Formula	Space group	Case	Theory	Remark	Result
ordered Ta0.5Nb0.5N	P-6m2	substitutional bismuth impurity at the niobium site (BiNb) (site 1 of 2), 1 in 12	TPSS	-	calculated HOMO-LUMO gap 0.000 eV
GeSiN2O	Cc	(010) surface, 11.2 Å film	DFT-LDA	-	calculated band-gap energy 2.44 eV
Sn2LiAs2	C2/m	-	r2SCAN meta-GGA	-	mean density of states in a window of roughly ±0.4 eV centred on EF 0.260 states/eV per atom; highest Gamma-point phonon wavenumber of the calculated cell 241.0 cm⁻¹
InCdYO4	R3m	neutral indium-site vacancy (VIn), 28-atom cell, from the pure elements	RPBE	doubtful: it includes the strain energy of another functional's geometry	formation enthalpy 7.85 eV